Simulation summary

We ran r²SCAN on NaGa3 (I-4m2) and found that its ρ is 4.28 g/cm3, its energy relative to the most stable decomposition products is 68 meV per atom, its atomisation energy per atom is 2.52 eV per atom and its D(EF) is 0.00 per eV per atom. When orthorhombic Ni1 Pd1 Sr4 (Pmc2_1) is calculated with GGA-PBEsol, the ρ is 4.14 g/cm3 and the D(EF) is 0.53 per eV per atom. When orthorhombic B2 O5 Ti1 (Amm2) is calculated with r²SCAN+rVV10, the ρ is 2.98 g/cm3, the energy relative to the most stable decomposition products is 174 meV per atom and the atomisation energy per atom is 6.68 eV per atom. We ran r²SCAN on rhombohedral B1 Ca2 Cl1 N2 (R-3m) and found that its ρ is 2.44 g/cm3, its energy relative to the most stable decomposition products is -48 meV per atom and its atomisation energy per atom is 5.29 eV per atom. When B1 Ca2 Cl1 N2 (orthorhombic) is measured, the density is 2.523 g/cm³ (from X-ray cell). We ran r²SCAN on triclinic C1 Ca1 O3 (P-1) and found that its ρ is 2.77 g/cm3, its energy relative to the most stable decomposition products is 7 meV per atom and its atomisation energy per atom is 6.07 eV per atom. As measured, C1 Ca1 O3 (R-3c) has a cohesive energy of 5.908 eV per atom (standard enthalpy of atomisation). As measured, C1 Ca1 O3 (vaterite) has a density of 2.645 g/cm³ (298 K). We ran r²SCAN+rVV10 on Hg2PCl2 (C2/m) and found that its ρ is 7.09 g/cm3, its energy relative to the most stable decomposition products is -15 meV per atom and its atomisation energy per atom is 2.16 eV per atom. When tetragonal Ni3 Zn2 (I4/mmm) is calculated with r²SCAN, the ρ is 8.98 g/cm3, the atomisation energy per atom is 3.55 eV per atom and the D(EF) is 0.608 per eV per atom. We ran r²SCAN+D4 on monoclinic Br3 Sc1 (C2/m) and found that its ρ is 3.83 g/cm3. In experiments on Br3 Sc1 (R-3), the density is 3.93 g/cm³. We ran r²SCAN on trigonal C48 Hg1 Na6 (P-3m1) and found that its ρ is 2.14 g/cm3, its energy relative to the most stable decomposition products is 21 meV per atom, its atomisation energy per atom is 6.76 eV per atom and its D(EF) is 0.12 per eV per atom. We ran r²SCAN+rVV10 on trigonal I2 Pb3 S3 Sn1 (P3m1) and found that its ρ is 6.62 g/cm3, its energy relative to the most stable decomposition products is 42 meV per atom and its atomisation energy per atom is 3.39 eV per atom. We ran r²SCAN+rVV10 on rhombohedral Ba3 C1 Cl4 N2 (R-3m) and found that its ρ is 3.60 g/cm3, its energy relative to the most stable decomposition products is 106 meV per atom and its atomisation energy per atom is 5.04 eV per atom. We ran r²SCAN+rVV10 on LuSe3 (Cmcm) and found that its ρ is 6.84 g/cm3, its energy relative to the most stable decomposition products is 137 meV per atom, its atomisation energy per atom is 4.35 eV per atom and its D(EF) is 0.41 per eV per atom. We ran r²SCAN on orthorhombic Ba1 Na1 P2 Si1 (Fmmm) and found that its ρ is 3.20 g/cm3, its energy relative to the most stable decomposition products is 167 meV per atom, its atomisation energy per atom is 3.56 eV per atom and its D(EF) is 0.02 per eV per atom. We ran r²SCAN on ZnBe(CN2)2 (Cm) and found that its ρ is 2.89 g/cm3 and its atomisation energy per atom is 5.28 eV per atom. When orthorhombic Ba1 Nb2 O6 (Pbam) is calculated with r²SCAN, the ρ is 5.56 g/cm3 and the atomisation energy per atom is 6.67 eV per atom. Measurements on Ba1 Nb2 O6 (phase not stated) find a density of 5.44 g/cm³. When orthorhombic In4 Sr1 (Imma) is calculated with r²SCAN, the ρ is 6.48 g/cm3, the energy relative to the most stable decomposition products is 49 meV per atom, the atomisation energy per atom is 2.64 eV per atom and the D(EF) is 0.39 per eV per atom.